First-principles data

crystal; space group; case; functional; remark; result
LuScZnIn; I4/mmm; -1.5% biaxial strain in the (110) plane; SG4; -; "density of states within about 0.2 eV of the Fermi level 0.694 states/eV per atom; energy relative to the unstrained cell 2.433 meV/atom; mean in-plane stress, positive in tension -1.272 GPa"
Zr2ZnAl; P4/mmm; -; LDA; -; "density of states within about 0.2 eV of the Fermi level 0.833 states/eV per atom; mean Fermi velocity 3.303 10⁵ m/s"
TiNbMoSi5; P4/mmm; at the lattice parameters of TiNbMoAl5; LDA; -; density of states within about 0.2 eV of the Fermi level 1.018 states/eV per atom
Ta7Pt; I4/mmm; uniaxially strained by -1.5% along [100]; BLYP; -; "density of states within about 0.2 eV of the Fermi level 0.743 states/eV per atom; energy relative to the unstrained cell 2.356 meV/atom; uniaxial stress, positive in tension -2.646 GPa"
Cu4ZnGe2; P4/mmm; -; HSE03+SOC; -; density of states within about 0.2 eV of the Fermi level 0.228 states/eV per atom
Mg4IrAuIn2; P-6m2; -; SG4; -; density of states within about 0.2 eV of the Fermi level 0.360 states/eV per atom
Ni5Al; Cmmm; -; HSE12s; doubtful: the cell isn't fully relaxed; "density of states within about 0.2 eV of the Fermi level 0.269 states/eV per atom; spin polarisation near the Fermi level -4.81 %; largest spin moment on one atom 1.017 μB"
TiReSeTe3; P3m1; at the lattice parameters of TiZrSeTe3; r²SCAN; -; density of states within about 0.2 eV of the Fermi level 0.564 states/eV per atom
NiCuPb2; P-3m1; at the lattice parameters of NiCuSb2; LDA; -; "density of states within about 0.2 eV of the Fermi level 0.462 states/eV per atom; mean Fermi velocity 7.999 10⁵ m/s"
BaAuAs2; Cmcm; -; HSE06; -; density of states within about 0.2 eV of the Fermi level 0.331 states/eV per atom
Fe5Ni; P4/mmm; uniaxially strained by -1.5% along [001]; LDA+SOC; not the ground state; "density of states within about 0.2 eV of the Fermi level 1.114 states/eV per atom; largest spin moment on one atom 2.348 μB; largest orbital moment on one atom, in size 0.066 μB"
Ta2W2Mo; I4mm; -; LDA; -; density of states within about 0.2 eV of the Fermi level 0.510 states/eV per atom